DFT results

According to harmonic transition-state theory on optB88-vdW//rev-vdW-DF2, the elementary step Al(CH₃)₃Br* + ScBr₂* → Al(CH₃)₂Br* + Sc(CH₃)Br₂* on Al/Sc-terminated Al₃Sc(111) (remark: the same calculation in rev-vdW-DF2 missed its lab check on barriers; an adsorbate has partly split; the saddle is only one stage's, and another may be higher; DFT didn't follow the whole path) has a 200 °C forward rate constant per site at unit coverages, log10(k/s⁻¹) of 10.7, a 300 °C forward rate constant per site at unit coverages, log10(k/s⁻¹) of 11.0 and a 400 °C forward rate constant per site at unit coverages, log10(k/s⁻¹) of 11.2.
At the DFT (r2SCAN) level, substitutional Si on the Ga site complexed with the Ga vacancy in wurtzite GaN (P6₃mc) (in the energetically most favorable arrangement on its migration route) (remark: a rival form or path lies close; not checked against measurements) shows a V_rel (q = -2, EF = VBM) of -2.8 Å^3 and a charge-state -2 relaxation volume, Fermi level pinned to the conduction band edge of -14.2 Å^3.
At the r²SCAN+rVV10 level, Hf₀.₅Zr₀.₅O₂, polar orthorhombic phase (Pca21) ((001) layer strained biaxially by +3%, random alloy modelled by a single Hf₁₆Zr₁₆O₆₄ SQS, no domain walls, long axis as 1 and polarization direction as 3, fluorite taken as the nonpolar reference) (remark: not checked against measurements) shows a second-order elastic constant C44 of 84 GPa, a second-order elastic constant C55 of 57 GPa and a second-order elastic constant C66 of 93 GPa.
According to rev-vdW-DF2, solid Cu(C7H11N2)(C5H12Si) (C7H11N2 has SMILES CC([NH-])=CC1=NCCC1, C5H12Si has SMILES C=C[Si](C)(C)C) (molecular solid, P21/c, 4 f.u. per primitive cell) has a mean r(Cu–N) of 1.907 Å, a mean r(Cu–C) of 1.989 Å, a shortest C···H contact between neighbouring molecules of 2.72 Å, a smallest intermolecular H–H separation of 2.20 Å, a shortest N···H contact between neighbouring molecules of 2.69 Å and a shortest Cu···C contact between neighbouring molecules of 3.50 Å.
At the r²SCAN+rVV10 level, a slab model of the orthorhombic Pca21 HfO₂ (111) surface (free-standing, 4 cation layers) (spontaneous polarization along c, (1×2) supercell, 1 O²⁻/90 Å² shifted from the − face to the + face) (remark: not checked against measurements) shows an avg. cation Bader charge, cation layer no. 1 from positive polar face of 2.62 e, an avg. cation Bader charge, cation layer no. 2 from positive polar face of 2.66 e, an avg. cation Bader charge, cation layer no. 3 from positive polar face of 2.67 e and an avg. cation Bader charge, cation layer no. 4 from positive polar face of 2.63 e.
According to DFT (LDA), Hf₀.₅Zr₀.₅O₂ (polar orthorhombic Pca2₁) doped with Mg on 3.12% of the cation sublattice and charge-balanced by vacancies on 1.56% of O sites ((001) layer strained biaxially by +1%, random alloy modelled by a single Zr₁₆Hf₁₅MgO₆₃ SQS, no domain walls, long axis as 1 and polarization direction as 3, fluorite taken as the nonpolar reference) (remark: not checked against measurements) has an effective piezoelectric coefficient d33,f of a clamped film along the film normal of -4.71 pm/V.
At the transition-state theory on rev-vdW-DF2//r²SCAN+rVV10 level, the reaction HfCl4 → HfCl3* + Cl* at a full inhibitor layer of trimethylamine (bound by NMe3 → C3H8N* + ½ H2; 3.4 per nm²), less one molecule per cell, on bare W(110) surface (cell footprint 1.48 nm², gas pressure set to 10 Pa) (remark: not checked against measurements; the inhibitors move aside, over an unknown barrier; the product can fall back, so it assumes a further step that takes 1 s; with estimated vibrations) shows a log10(net TOF / s⁻¹) at 150 °C, without competing reactions of 2.5, a log10(net TOF / s⁻¹) at 250 °C, without competing reactions of -0.6 and a log10(net TOF / s⁻¹) at 350 °C, without competing reactions of -2.8.
According to hybrid DFT (HSE06), Ni₂SnP (Pnma) (r²SCAN geometry, b < c < a setting) has a Fermi velocity averaged over the Fermi surface of 8.55 ×10⁵ m/s.